Q: What does PBEsol, with HSE06's band energies give for ZnGa2GeAs4 in #121 (carriers: both) (remark: not converged)?
A: The electron mobility in the basal plane, where the crystal is tetragonal, trigonal or hexagonal is 9300 cm²/(V s), the weighted electron mobility, the mobility times the density-of-states mass to the power 3/2 is 240 cm²/(V s), the momentum relaxation time of electrons is 500 fs and the ambipolar mobility is 1127 cm²/(V s).